DFT results

compound & symmetry & system & method & result \\
\hline
Hf4Mn2Fe3Co3 & P-1 & - & DFT-PBEsol & average nearest-neighbor distance around Fe (CN = 6) 2.420 Å \\
BaAs3 & P21/c & (100) surface, 12.9 Å film & hybrid DFT (HSE06) & ionisation energy 3.96 eV \\
strontium tungstate & C2/c & Ag_{W}, 1-in-4 replacement & hybrid DFT (HSE06) & cell length c 12.06 Å; doped-site bond distance d_avg, averaged over the 4 nearest neighbours 1.985 Å; change in average atomic volume 0.219 % \\
Nb6Mn7 & R-3m & - & PBEsol+DMFT & largest long-lived d-shell local moment in the paramagnetic state 0.619 μB; largest unscreened (instantaneous) d-shell local moment 2.120 μB; quasiparticle mass enhancement 1/Z 1.520 \\
Si2CGe & Cm & Ge_{Si}^{×} (site 8 of 8), 48-atom host supercell & DFT (r2SCAN) & average outward relaxation of the first-neighbor shell around the defect 0.090 Å; maximum host-atom displacement 0.092 Å \\
TiSn2Pt2Se10 & - & Va_{Se}^{×} (next to 1 Pt and 2 Sn) in a sheet, 30-atom host supercell & DFT (r2SCAN) & geometric thickness (center to center of the outermost atoms) 3.376 Å; average outward relaxation of the first-neighbor shell around the defect 0.162 Å; maximum host-atom displacement 0.225 Å \\
Y6ZrO12 & R-3 & O_{i}^{×}, 38-atom host supercell, chemical potentials taken from the elemental phases & DFT (r2SCAN) & E_form 0.48 eV \\
HfTi5C3N3 & P4mm & Va_{Hf}^{×}, 48-atom host supercell & WC & density of states within about 0.4 eV of the Fermi energy 0.281 states/eV per atom \\
CsRbLiSb & P2_1/m & - & DFT (r2SCAN) & E_form -0.62 eV atom⁻¹ \\
ZrTi3V6Ir2 & R3m & - & PET-MAD-S 1.6 (machine-learned potential) & incompressibility 158 GPa \\
Hf4Co7Ge6 & Im-3m & - & hybrid DFT (HSE06) & density of states within about 0.4 eV of the Fermi energy 0.422 states/eV per atom \\
strontium thiogallate & Cccm & K_{Sr}, 1-in-4 replacement & DFT (r2SCAN) & unit-cell parameter a 6.049 Å; lattice constant b 10.59 Å; cell length c 10.62 Å; doped-site bond distance d_avg, averaged over the 8 nearest neighbours 3.248 Å; change in average atomic volume 1.774 % \\